[Te(C₆H₆O₇)(OH)₂(H₂O)] in aqueous solution, octahedral, singlet, ligand bound by 1 alcohol O and 2 carboxyl O, protonated at carboxyl O ×2; ligand, in any protonation state: citrate by B3LYP-D4/C-PCM with 12 explicit outer waters -> mean bond length from Te to the ligand's alcohol O 2.012 Å, dav(Te–O_carboxyl) 2.582 Å, average Te–O(hydroxide) bond length 1.965 Å, average Te–Ow bond distance 2.622 Å, count of donated hydrogen bonds to outer-sphere water 6, H-bond count with outer waters (solute as acceptor) 7